{"formula": "PtSTe", "sg": "#156", "xc": "PBE+D3(BJ)", "formation energy [eV/atom]": -0.39}
{"formula": "SnGeSeS", "sg": "Cm", "case": "4 + 4 superlattice", "xc": "GGA-PBEsol", "formation energy [eV/atom]": -0.32}
{"formula": "Li2NaSi", "sg": "I4/mmm", "xc": "PBE+D3", "remark": "doubtful: it includes the strain energy of another functional's geometry", "formation energy [eV/atom]": -0.10}
{"formula": "CaMg2Bi2", "sg": "#164", "xc": "GGA-PBE", "formation energy [eV/atom]": -0.56}